Computed values

When La3AuN3 in P4/mmm, No. 123 is calculated with r2SCAN, the compression modulus is 126 GPa. When Ga6N2P3As in P3m1, No. 156 is calculated with r2SCAN, the compression modulus is 100 GPa.